Computed values

Ba2HoBiO6 (space group R-3, No. 148) by r²SCAN (remark: 4f moments left out) -> magnetic moment 0.00 μB/atom
NbS2Cl2 (space group C2/m, No. 12) by r²SCAN -> magnetic moment 0.00 μB/atom
Cs2Ge2O5 (space group Cc, No. 9) by r²SCAN -> magnetic moment 0.00 μB/atom
GaAlP2 (space group R3m) by r²SCAN -> magnetic moment 0.00 μB/atom
KYNi3As3O (space group P4/nmm, No. 129) by r²SCAN -> magnetic moment 0.00 μB/atom
RuBe3 (space group Pmmn) by r²SCAN -> magnetic moment 0.00 μB/atom
Pt2ZrSe6 (space group P-31m, No. 162) by r2SCAN+rVV10 -> magnetic moment 0.00 μB/atom
tetradymite-type Hf2PTe2 (space group R-3m) by r2SCAN+D4 -> magnetic moment 0.00 μB/atom
delafossite CuAlO2 (space group R-3m, No. 166) by r²SCAN -> magnetic moment 0.00 μB/atom
Zn14I2O21 (space group P-31m, No. 162) by r²SCAN -> magnetic moment 0.00 μB/atom
CaNiPN (space group P4/nmm, No. 129) by r²SCAN -> magnetic moment 0.00 μB/atom
ordered Na0.5Li0.5Br (space group Pmc2_1, No. 26) by r²SCAN -> magnetic moment 0.00 μB/atom
SrNiSi3 (space group I4mm, No. 107) by r²SCAN -> magnetic moment 0.00 μB/atom
Li6MgTiN4 (space group I-4, No. 82) by r²SCAN -> magnetic moment 0.00 μB/atom
ScZrP (space group Pnma, No. 62) by GGA-PBEsol -> magnetic moment 0.00 μB/atom
rock-salt NdS by r²SCAN (remark: 4f moments left out) -> magnetic moment 0.00 μB/atom
Si2PF11 (space group Cm, No. 8) by r2SCAN+rVV10 -> magnetic moment 0.00 μB/atom
TaNbTe2I2 (space group Imm2, No. 44) by r2SCAN+rVV10 -> magnetic moment 0.00 μB/atom
Ag3TeI (space group Pmmn) by r2SCAN+rVV10 -> magnetic moment 0.00 μB/atom
ThO(CO3) (space group Amm2, No. 38) by r2SCAN+rVV10 -> magnetic moment 0.00 μB/atom
InI (space group Pm-3m, No. 221) by r2SCAN+rVV10 -> magnetic moment 0.00 μB/atom
CaTiF6 (space group Fm-3m, No. 225) by r²SCAN -> magnetic moment 0.00 μB/atom
ordered Mg0.75Zn0.25Te (space group I-42m, No. 121) by r2SCAN+rVV10 -> magnetic moment 0.00 μB/atom
ThB2C (space group R-3m, No. 166) by r²SCAN -> magnetic moment 0.00 μB/atom
CaMgCdBr6 (space group P312, No. 149) by r2SCAN+rVV10 -> magnetic moment 0.00 μB/atom
Nb6RhIn (space group Pm-3, No. 200) by r²SCAN -> magnetic moment 0.00 μB/atom
Nb6HgIn (space group Pm-3, No. 200) by GGA-PBEsol -> magnetic moment 0.00 μB/atom
KMgHg2P (space group P4/nmm, No. 129) by r2SCAN+rVV10 -> magnetic moment 0.00 μB/atom
Li2Si6O13 (space group Ccc2, No. 37) by r2SCAN+rVV10 -> magnetic moment 0.00 μB/atom
HfTaH4 (space group I4_1/amd, No. 141) by r²SCAN -> magnetic moment 0.00 μB/atom
Zr2NbTc3 (space group P-3m1, No. 164) by r2SCAN+rVV10 -> magnetic moment 0.00 μB/atom
LaSc3Al4 (space group P4/mmm, No. 123) by r²SCAN -> magnetic moment 0.00 μB/atom